Calculated properties

## Ta5Ti3C8 (space group C2/m), neutral carbon vacancy (site 3 of 3), 32-atom host supercell, chemical potentials taken from the elemental phases
GGA-PBEsol results
formation energy: 0.64 eV

## In4Ga3AlSb8 (space group Cm), neutral indium-on-gallium antisite defect (site 3 of 3), 32-atom host supercell, chemical potentials taken from the elemental phases
SevenNet-0 (machine-learned potential) results
formation energy: 0.04 eV

## W5MoN6 (space group P3m1), neutral nitrogen vacancy (site 3 of 6), 48-atom host supercell, chemical potentials taken from the elemental phases
r2SCAN+SOC results
remark: doubtful: it includes the strain energy of another functional's geometry
formation energy: 1.58 eV

## Ba2SrAu (space group P4/mmm), neutral native gold interstitial, 32-atom host supercell, chemical potentials taken from the elemental phases
SevenNet-0 (machine-learned potential) results
formation energy: -1.55 eV

## CuGa4AlO8 (space group F-43m), neutral interstitial hydrogen atom, 28-atom host supercell, chemical potentials taken from the elemental phases
GGA-PBEsol results
remark: doubtful: a missing or small moment may come from starting with too little spin, or none
formation energy: 1.35 eV

## Sc6Te3SeS2 (space group C2/m), neutral Te vacancy (site 1 of 2), 36-atom cell, from the pure elements
HSE results
remark: doubtful: it includes the strain energy of another functional's geometry
formation energy: 3.55 eV

## SrIrNiZn (space group R3m), neutral zinc vacancy, 32-atom host supercell, chemical potentials taken from the elemental phases
GGA-PBEsol results
formation energy: 1.48 eV

## Ni3O4 (space group Cmmm), neutral oxygen vacancy (5-fold site), supercell size: 28 atoms, chemical potential limit: O-rich
GGA-PBEsol results
remark: doubtful: the cells may be in different spin or electronic states, so their differences needn't come from the stated change
formation energy: 0.89 eV

## Au12Ag3Cu (space group P4/mmm), neutral gold vacancy (site 3 of 5), 32-atom host supercell, chemical potentials taken from the elemental phases
r²SCAN results
formation energy: 0.71 eV

## Fe2Zn2OTe3 (space group P2221), neutral O vacancy, 32-atom cell, from the pure elements
GGA-PBEsol results
formation energy: 2.51 eV

## Cd6SSe2Te3 (space group Pmm2), neutral interstitial copper atom, 24-atom host supercell, chemical potentials taken from the elemental phases
mBEEF results
remark: doubtful: it includes the strain energy of another functional's geometry
formation energy: 1.94 eV

## Y6RhTe2 (space group P31m), neutral yttrium-on-tellurium antisite defect, 27-atom host supercell, chemical potentials taken from the elemental phases
r²SCAN results
formation energy: 3.96 eV

## K2AlH5 (space group P4/mmm), neutral hydrogen vacancy (1-fold site), 32-atom host supercell, chemical potentials taken from the elemental phases
HSE results
formation energy: 1.35 eV

## ordered Si0.5Ge0.375Sn0.125 (space group Pmm2), neutral germanium-on-tin antisite defect, 32-atom host supercell, chemical potentials taken from the elemental phases
optB86b-vdW results
remark: doubtful: it includes the strain energy of another functional's geometry
formation energy: -0.46 eV

## MgCu2P2O8 (space group P1), neutral Cu vacancy (site 2 of 2), 26-atom cell, from the pure elements
r²SCAN results
formation energy: 3.88 eV

## Hf3Ru2Ir (space group P4/mmm), neutral ruthenium-on-iridium antisite defect, 24-atom host supercell, chemical potentials taken from the elemental phases
GGA-PBEsol results
formation energy: 0.17 eV

## HfSn3S6Se2 (space group Pm), neutral tin vacancy (next to 2 S and 4 Se), 24-atom host supercell, chemical potentials taken from the elemental phases
PET-OMat-S+D3(BJ) (machine-learned potential) results
formation energy: 3.52 eV

## CaHf2Ni9 (space group R-3m), neutral hafnium-on-nickel antisite defect (site 2 of 3), 36-atom host supercell, chemical potentials taken from the elemental phases
r²SCAN results
formation energy: -0.61 eV

## InGaSeTe (space group P3m1), neutral Se vacancy (site 2 of 3), 36-atom cell, from the pure elements
rVV10 results
formation energy: 2.48 eV

## Pb3CdSn2S6 (space group P-1), neutral tin-on-lead antisite defect (site 1 of 2), 36-atom host supercell, chemical potentials taken from the elemental phases
PET-OMAD-S (machine-learned potential) results
formation energy: 0.20 eV

## Si6C (space group R3m), neutral silicon vacancy (site 11 of 12), supercell size: 42 atoms, chemical potential limit: Si-rich
GGA-PBEsol results
formation energy: 2.02 eV

## Co4Ni3Ag (space group P2/m), neutral Ni vacancy (next to 8 Co and 4 Ni), 32-atom cell, from the pure elements
MACE-MPA-0 (machine-learned potential) results
formation energy: 1.79 eV

## In2Al2BAs5 (space group R3m), neutral indium vacancy (site 1 of 2), 40-atom host supercell, chemical potentials taken from the elemental phases
PET-OMat-S (machine-learned potential) results
formation energy: 1.69 eV

## Mg2Sc3Ag3 (space group C2/m), neutral silver vacancy (14-fold site), 32-atom host supercell, chemical potentials taken from the elemental phases
r²SCAN results
formation energy: 1.40 eV